Simulation summary

When TlRa2Cu2CmO7 (Pmm2) is calculated with r²SCAN+U, the Cm 6d orbital occupancy per atom is 1.2, the occupied Cm 6d band center relative to the VBM is -3.90 eV, the Cm 5f orbital occupancy per atom is 7.1, the occupied Cm 5f band center relative to the VBM is -1.30 eV, the O 2p electron count per atom (filled states) is 5.1 and the DOS-weighted average of E − E_VBM over occupied O 2p states is -2.63 eV.

When Li4MgNi3O8 (P2/c) is calculated with r²SCAN+U, the effective density of states in the valence band at room temperature is 2.5e+19 cm^-3, the spacing between the uppermost valence band and the next one of like spin is 0.15 eV and the separation of the valence-band edges of the two spin channels is 1.00 eV.